{"compound": "trigonal Ta2WSe2Te4", "space_group": "#156", "method": "r2SCAN+rVV10", "lattice constant a [Å]": 3.541, "lattice constant c [Å]": 21.32}
{"compound": "orthorhombic Rh4ScSn7", "space_group": "#38", "system": "far pair", "method": "SevenNet-0 (machine-learned potential)", "interaction energy of the pair (negative for attraction) [eV]": 0.027}